Calculated properties

DFT-r2SCAN gives Ni4 Si1 Zn3 in #229 a bulk modulus of 185 GPa.
DFT-r2SCAN predicts that tetragonal BaWO$_{4}$ has a bulk modulus of 63 GPa. Experimentally, it has a bulk modulus of 57 GPa.
DFT-r2SCAN gives Ge1 Re2 Si2 Ta3 in #63 a bulk modulus of 234 GPa.
DFT-r2SCAN gives Co1 Fe1 Nb1 Zn1 in #216 a bulk modulus of 157 GPa.
DFT-r2SCAN gives B4 C3 Mo3 Re2 in #187 a bulk modulus of 356 GPa.
DFT-r2SCAN gives Ca1 Ga1 In1 in #194 (treated as non-magnetic) a bulk modulus of 40 GPa.
DFT-PBE gives La1 Ni2 Si1 in #166 a bulk modulus of 100 GPa.
DFT-r2SCAN gives Hf3Ni2Be7 in R-3m a bulk modulus of 136 GPa.
DFT-r2SCAN gives ReNiOs in Ama2 a bulk modulus of 359 GPa.
DFT-r2SCAN predicts that Al5 Co2 Nb1 in #139 has a bulk modulus of 157 GPa.
DFT-r2SCAN predicts that Sn1 Th2 in #194 has a bulk modulus of 76 GPa.
DFT-r2SCAN gives Al3 In1 Te6 in #8 a bulk modulus of 16 GPa.
r²SCAN+rVV10 gives vulcanite CuTe a bulk modulus of 29 GPa.
DFT-r2SCAN gives N2 S4 Sc3 Zr3 in #160 a bulk modulus of 147 GPa.
r²SCAN+U gives MnO2 in Pnma a bulk modulus of 217 GPa. In experiments on MnO2 (phase not stated), the bulk modulus is 340 GPa (polycrystal, adiabatic, Birch-Murnaghan fit, initial density 4.31 g/cm3, shock-wave Hugoniot).
DFT-PBE gives C2 Cr2 Mo1 N1 in #166 a bulk modulus of 339 GPa.
DFT-r2SCAN predicts that Na2 O5 Zn4 in #12 has a bulk modulus of 97 GPa.
DFT-r2SCAN predicts that ScNiZn in Cmcm has a bulk modulus of 115 GPa.
DFT-r2SCAN gives Eu1 N1 O1 Y1 in #123 a bulk modulus of 133 GPa.
r²SCAN+rVV10 predicts that K4BaU3O12 in Im-3m has a bulk modulus of 103 GPa.
DFT-r2SCAN predicts that Ag1 Ba1 Sn1 in #187 has a bulk modulus of 37 GPa.
r²SCAN+rVV10 predicts that Cd1 Hg4 O5 in #5 has a bulk modulus of 45 GPa.
DFT-r2SCAN predicts that Rh8 Te5 Zn5 in #87 has a bulk modulus of 117 GPa.
DFT-r2SCAN predicts that Ga2 H7 Na1 in #14 has a bulk modulus of 6 GPa.